Computed values

triclinic In3GaAl2P2As4 [P1]; GGA-PBE (remark: doubtful: it includes the strain energy of another functional's geometry); E_mix (ref. In2AlPAs2 and Ga2AlPAs2, both Cm) 5.620 meV per atom